Simulation summary

CdCrS2 (cadmium chromium sulfide) [R3m], fixed CdCrSe2 cell; LDA; N(E) within ~0.2 eV of EF: 0.604 states/eV per atom; mean magnitude of the group velocity on the Fermi surface: 2.465 10⁵ m/s; spin polarisation of the electronic states near the Fermi level: 100 %; maximum local spin moment: 3.746 μB